Calculated properties

Q: What does r2SCAN+rVV10 give for the (010) C$_8$H$_{12}$MnN$_{10}$O$_2$ surface [Cc] (H-terminated, with H, H, H, 2 C, NH, N (out of ON$_2$), C, C, H, N, ON (out of ON$_2$), N, Mn and H beneath)?
A: The surface LUMO depth below the bulk conduction band minimum is 0.12 eV and the half the trace of the surface stress tensor (tensile positive) is 0.1 N/m.

Q: What does r2SCAN with HSE06 band edges give for Ge on Mg's site in MgGeO3 [Pbca] (site 8c at 0.15 0.12 0.16) (remark: further charges may be stable)?
A: The PL FWHM (300 K, hole capture, initial charge 0) is 0.72 eV.